Calculated properties

r²SCAN predicts that Cd3Hg2SSe4 in R3m has a unit-cell parameter a of 4.321 Å, a c-axis lattice parameter of 52.88 Å, a density ρ of 6.330 g/cc, an average nearest-neighbor distance of 2.632 Å, a shortest Se–X distance (X in the first shell) of 2.650 Å and a distance from Se to its farthest first-shell neighbor of 2.677 Å.
GGA-PBEsol predicts that Hg<sub>4</sub>CdSe<sub>2</sub>Te<sub>3</sub> in C2/m, No. 12 has a unit-cell parameter a of 13.77 Å, a b lattice parameter of 4.142 Å, a c-axis lattice parameter of 10.21 Å, a density ρ of 9.476 g/cc, an average nearest-neighbor distance of 2.880 Å and a β angle of the conventional unit cell of 118.8 °.
r²SCAN gives SnGe<sub>4</sub>Se<sub>3</sub>Te<sub>2</sub> in I4mm, No. 107 a unit-cell parameter a of 4.148 Å, a c-axis lattice parameter of 30.09 Å, a density ρ of 5.780 g/cc, an average nearest-neighbor distance of 2.680 Å, a shortest Ge–X distance (X in the first shell) of 2.536 Å and a distance from Ge to its farthest first-shell neighbor of 3.373 Å.
r²SCAN predicts that PdV<sub>5</sub> in C2/m, No. 12 ((001) in-plane biaxial strain of -1.5%) has a unit-cell parameter a of 9.282 Å, a b lattice parameter of 2.997 Å, a c-axis lattice parameter of 5.997 Å, a density ρ of 7.556 g/cc, an average nearest-neighbor distance of 2.541 Å and a shortest Pd–X distance (X in the first shell) of 2.637 Å.